First-principles data

At the RPBE on r2SCAN geometries level, vacancy-mediated Ga diffusion in tantalum mononitride (TaN) in P6̄m2 (substituting for N, as a complex with a vacant N site) (remark: the same calculation in r2SCAN missed its lab check; may not be converged with the cell's size) shows an activation energy of diffusion at a fixed vacancy concentration of 2.98 eV.